{"compound": "yttrium iodide (YI3)", "system": "neutral vacancy on the Y sublattice (V_Y) in a sheet, periodic cell with 32 atoms", "method": "r2SCAN meta-GGA", "remark": "doubtful", "IP [eV]": 6.09}
{"compound": "rhombohedral ordered Sc0.2In0.6Ga0.2N", "space_group": "R3m", "system": "(11-20)-oriented surface, 6.9 Å thick film", "method": "r2SCAN+rVV10", "IP [eV]": 5.05}
{"compound": "orthorhombic scandium cobalt hydride (ScCoH3)", "space_group": "Cmcm", "system": "(100)-oriented surface, 6.9 Å thick film", "method": "r2SCAN meta-GGA", "IP [eV]": 3.40}
{"compound": "ZnGaNO", "space_group": "Pmc21", "system": "(010) surface, 11.2 Å film", "method": "r2SCAN meta-GGA", "IP [eV]": 6.00}
{"compound": "rhombohedral NbS2H", "space_group": "R3m", "system": "free-standing 2D crystal, 3L", "method": "HSE06+D3", "remark": "doubtful", "IP [eV]": 6.68}
{"compound": "KNa4I5", "space_group": "Immm", "system": "(100) surface, 6.9 Å film", "method": "DFT (PBEsol)", "IP [eV]": 5.33}
{"compound": "Sr2ZrO4", "space_group": "Pbam", "system": "(010) surface, 5.1 Å film", "method": "DFT (PBEsol)", "IP [eV]": 4.19}
{"compound": "Ba2Y2Ge2O", "space_group": "I4/mmm", "system": "(100) surface, 4.6 Å film", "method": "DFT (PBEsol)", "IP [eV]": 2.12}